First-principles data

- orthorhombic LiAlTaP3 (space group Ama2): SCAN (remark: doubtful: the average over energy may be far from the value at the Fermi level itself, and can even change the other way) density of states N(E) averaged over approximately EF ± 0.4 eV 0.261 states/eV per atom